{"formula": "hexagonal AgAl", "sg": "P6̄m2", "case": "uniaxial [0001] strain of +2.4%", "xc": "SCAN", "mean Fermi velocity [10⁵ m/s]": 10.04}
{"formula": "fcc molybdenum", "xc": "PBE", "mean Fermi velocity [10⁵ m/s]": 5.310}
{"formula": "orthorhombic selenium", "sg": "Pbam", "xc": "PBE+D3(BJ)", "remark": "doubtful", "mean Fermi velocity [10⁵ m/s]": 11.15}
{"formula": "tetragonal MoTaN₂", "sg": "P4/mmm", "xc": "PBEsol", "mean Fermi velocity [10⁵ m/s]": 6.023}
{"formula": "CsCl-type LiAg", "xc": "PBE+SOC", "remark": "doubtful", "mean Fermi velocity [10⁵ m/s]": 8.796}
{"formula": "B2 PdCu", "sg": "Pm-3m", "xc": "r2SCAN", "mean Fermi velocity [10⁵ m/s]": 3.345, "shear modulus (Hill average) [GPa]": 51.34, "Young's modulus (Hill average) [GPa]": 140.2, "elastic constant C11 [GPa]": 198.7, "elastic constant C12 [GPa]": 161.3, "elastic constant C44 [GPa]": 98.03}
{"formula": "CsCl-type osmium monosilicide", "xc": "PBE", "mean Fermi velocity [10⁵ m/s]": 8.748, "Drude plasma energy (mean over directions) [eV]": 6.217, "resistivity times mean free path, ρλ (mean over directions) [10⁻¹⁶ Ω m²]": 15.27}
{"formula": "LaZrBr2", "sg": "R3m", "xc": "LDA", "mean Fermi velocity [10⁵ m/s]": 1.080}
{"formula": "hexagonal ordered Hf₀.₅Zr₀.₅N", "sg": "P6̄m2", "case": "ε_biax = -3% in the (0001) plane, all other strains zero", "xc": "rSCAN", "remark": "doubtful", "mean Fermi velocity [10⁵ m/s]": 5.100}
{"formula": "trigonal Ag₂CuSn", "sg": "P3m1", "case": "at 5 GPa", "xc": "WC", "remark": "doubtful", "mean Fermi velocity [10⁵ m/s]": 9.327}
{"formula": "B2 IrAl", "sg": "Pm-3m", "xc": "WC", "mean Fermi velocity [10⁵ m/s]": 3.902}
{"formula": "hcp manganese", "sg": "P6₃/mmc", "xc": "PBE", "remark": "doubtful", "mean Fermi velocity [10⁵ m/s]": 2.843}
{"formula": "NiAg", "sg": "R-3m", "xc": "r2SCAN", "mean Fermi velocity [10⁵ m/s]": 3.928, "largest spin moment on one atom [μB]": 0.642}
{"formula": "bcc indium", "xc": "PBE", "remark": "doubtful", "mean Fermi velocity [10⁵ m/s]": 13.73}
{"formula": "Pt2SbAs", "sg": "P-6m2", "case": "+1% biaxial strain in the (0001) plane", "xc": "PBE", "mean Fermi velocity [10⁵ m/s]": 7.151}
{"formula": "L10 NiCu", "sg": "P4/mmm", "case": "-0.5% uniaxial strain along [110]", "xc": "LDA", "mean Fermi velocity [10⁵ m/s]": 2.972, "energy relative to the unstrained cell [meV/atom]": 0.102, "uniaxial stress, positive in tension [GPa]": -0.543}
{"formula": "hexagonal ThZn₂", "sg": "P6/mmm", "xc": "LAK", "remark": "doubtful", "mean Fermi velocity [10⁵ m/s]": 3.523}
{"formula": "L12-ordered Au₃Cu", "case": "ε_biax = +1.5% in the (001) plane, all other strains zero", "xc": "PBEsol+D3(BJ)", "mean Fermi velocity [10⁵ m/s]": 8.979, "energy relative to the unstrained cell [meV/atom]": 7.991, "mean in-plane stress, positive in tension [GPa]": 5.536}
{"formula": "rhombohedral TlInNP", "sg": "R3m", "case": "at 1.5 GPa", "xc": "LDA", "remark": "doubtful", "mean Fermi velocity [10⁵ m/s]": 4.167}
{"formula": "Heusler FeCo2In", "sg": "Fm-3m", "case": "at 9 GPa", "xc": "PBE", "mean Fermi velocity [10⁵ m/s]": 5.811, "largest spin moment on one atom [μB]": 2.781}
{"formula": "hexagonal SmGd", "sg": "P6₃/mmc", "xc": "PBEsol", "remark": "doubtful", "mean Fermi velocity [10⁵ m/s]": 0.633}
{"formula": "trigonal Zn₂SbBr", "sg": "P3m1", "xc": "LDA", "remark": "doubtful", "mean Fermi velocity [10⁵ m/s]": 3.929}
{"formula": "hexagonal Co₂OS", "sg": "P6̄m2", "case": "at 2.5 GPa", "xc": "PW91", "mean Fermi velocity [10⁵ m/s]": 1.945}
{"formula": "hcp Ag", "sg": "P63/mmc", "xc": "r2SCAN", "remark": "doubtful", "mean Fermi velocity [10⁵ m/s]": 13.34}
{"formula": "hexagonal germanium", "sg": "P6₃/mmc", "xc": "r2SCAN", "remark": "doubtful", "mean Fermi velocity [10⁵ m/s]": 13.06}
{"formula": "AuCu3-type ScIn3", "sg": "Pm-3m", "case": "-3.6% uniaxial strain along [111], other dimensions held", "xc": "PBE", "remark": "doubtful", "mean Fermi velocity [10⁵ m/s]": 5.711}
{"formula": "orthorhombic ordered Ta₀.₅Nb₀.₅P", "sg": "Pmm2", "case": "[001], [010] shear strain component = +1.8%", "xc": "PBE", "remark": "doubtful", "mean Fermi velocity [10⁵ m/s]": 3.386}
{"formula": "L12 yttrium trialuminide", "xc": "r2SCAN", "remark": "doubtful", "mean Fermi velocity [10⁵ m/s]": 8.555}
{"formula": "orthorhombic Fe₃Cu", "sg": "Cmmm", "xc": "PBEsol", "remark": "doubtful", "mean Fermi velocity [10⁵ m/s]": 2.546}
{"formula": "cubic NiSc", "sg": "Pm3̄m", "case": "(001) in-plane biaxial strain of -3%", "xc": "LDA", "mean Fermi velocity [10⁵ m/s]": 6.079, "mean in-plane stress, positive in tension [GPa]": -6.341}
{"formula": "rock-salt copper iodide", "xc": "LDA", "mean Fermi velocity [10⁵ m/s]": 4.057}
{"formula": "cubic Au₂NiAg", "sg": "F4̄3m", "xc": "LDA", "mean Fermi velocity [10⁵ m/s]": 6.299}